Simulation summary

compound & symmetry & system & method & remark & ΔE$_{f}$ [eV] \\
\hline
Th$_{3}$N$_{4}$ & R$\bar{3}$m & V$_{Th}^{0}$ (4-fold site), 28-atom cell, N-rich & optB88-vdW & doubtful: it includes the strain energy of another functional's geometry & 6.81 \\
TiTa5Pt2 & P-4m2 & neutral Ti vacancy, 32-atom cell, from the pure elements & r²SCAN & - & 3.18 \\
La9In3O2 & P-3m1 & neutral O vacancy, 28-atom cell, from the pure elements & HSE & doubtful: it includes the strain energy of another functional's geometry & 6.25 \\
Zr$_{4}$PdAg & P4/mmm & V$_{Zr}^{0}$ (12-fold site), 24-atom cell, from the pure elements & HSE & doubtful: it includes the strain energy of another functional's geometry & 3.35 \\
Ti$_{3}$TaRu$_{2}$ & P4/mmm & Ta$_{Ru}^{0}$, 24-atom cell, from the pure elements & HSE & doubtful: it includes the strain energy of another functional's geometry & 3.13 \\
In$_{4}$Ga$_{4}$SSe$_{7}$ & P1 & Se$_{i}^{0}$, 32-atom cell, from the pure elements & r²SCAN+rVV10 & - & 0.42 \\
Nb$_{8}$RuAl$_{3}$C$_{4}$ & Imm2 & V$_{C}^{0}$ (site 2 of 2), 32-atom cell, from the pure elements & r²SCAN+SOC & doubtful: it includes the strain energy of another functional's geometry & 2.78 \\
LiCuIn$_{2}$Se$_{4}$ & I$\bar{4}$2m & V$_{In}^{0}$, 32-atom cell, from the pure elements & PET-OMat-S+D3(BJ) (machine-learned potential) & - & 3.52 \\
InAl$_{4}$Sb$_{5}$ & I$\bar{4}$m2 & Al$_{Sb}^{0}$ (site 3 of 3), 30-atom cell, from the pure elements & r²SCAN & - & 2.93 \\
TiPt$_{4}$Se$_{5}$Te$_{5}$ & P3m1 & V$_{Te}^{0}$ (site 3 of 5), 45-atom cell, from the pure elements & r²SCAN+D3(BJ) & - & 1.57 \\
V$_{4}$AlSe$_{8}$ & F$\bar{4}$3m & Al$_{i}^{0}$, 26-atom cell, from the pure elements & HSE & doubtful: it includes the strain energy of another functional's geometry & -1.78 \\
Ca2Ir3AuGe4 & P-4m2 & neutral Au vacancy, 40-atom cell, from the pure elements & vdW-DF3-opt1 & doubtful: it includes the strain energy of another functional's geometry & 0.03 \\
Pt$_{5}$Pd$_{3}$ & R$\bar{3}$m & V$_{Pt}^{0}$ (site 1 of 3), 32-atom cell, Pd-rich & SCAN & doubtful: it includes the strain energy of another functional's geometry & 1.27 \\
HfNb$_{5}$C$_{4}$ & P$\bar{1}$ & Hf$_{i}^{0}$, 30-atom cell, from the pure elements & r²SCAN+SOC & doubtful: it includes the strain energy of another functional's geometry & 4.94 \\
Ag$_{3}$GaTe$_{4}$ & I$\bar{4}$2m & V$_{Te}^{0}$, 32-atom cell, from the pure elements & r²SCAN & - & 1.09 \\
Sr$_{4}$Hf$_{3}$TiO$_{12}$ & P$\bar{1}$ & V$_{Sr}^{0}$ (8-fold site), 40-atom cell, from the pure elements & AM05 & doubtful: it includes the strain energy of another functional's geometry & 8.75 \\
Cd$_{3}$ZnSe$_{2}$Te$_{2}$ & Pmm2 & Cd$_{Zn}^{0}$, 32-atom cell, from the pure elements & MACE-MPA-0 (machine-learned potential) & - & 0.02 \\
GdZnAsO & P4/nmm & As$_{Gd}^{0}$, 32-atom cell, from the pure elements & BEEF-vdW & doubtful: it includes the strain energy of another functional's geometry & 5.93 \\
La$_{3}$Pt$_{4}$Ge$_{4}$ & Immm & Ge$_{i}^{0}$, 33-atom cell, from the pure elements & PET-OMat-S (machine-learned potential) & - & 1.57 \\
NiAuAgIn$_{2}$ & P3m1 & Ag$_{Au}^{0}$, 30-atom cell, from the pure elements & r²SCAN & - & 0.32 \\
Y$_{2}$NiAl$_{8}$ & P4/mmm & V$_{Al}^{0}$ (site 3 of 3), 33-atom cell, from the pure elements & GGA-PBEsol & - & 1.62 \\
Sc$_{2}$TiGa$_{9}$ & P4/mmm & V$_{Ga}^{0}$ (site 2 of 4), 24-atom cell, from the pure elements & rev-vdW-DF2 & doubtful: it includes the strain energy of another functional's geometry & 0.57 \\
KMgH9C2O10 & P-1 & neutral O interstitial, 46-atom cell, from the pure elements & HSE & doubtful: it includes the strain energy of another functional's geometry & 3.22 \\
BaLaNO & Pca2$_{1}$ & N$_{i}^{0}$, 32-atom cell, from the pure elements & GGA-PBEsol & - & 0.24 \\